We ran DFT (r2SCAN) on a (100) slab of CsSO3F (cesium fluorosulfate) (space group P21/c) (F termination above O) and found that its azimuthally averaged tensile surface stress is 0.1 N/m.